Computed values

* orthorhombic CaPtAl [Pbcm], Pt$_{\mathrm{Al}}^{×}$, 24 atoms per supercell: r²SCAN density of states within about 0.4 eV of the Fermi level 0.408 states/eV per atom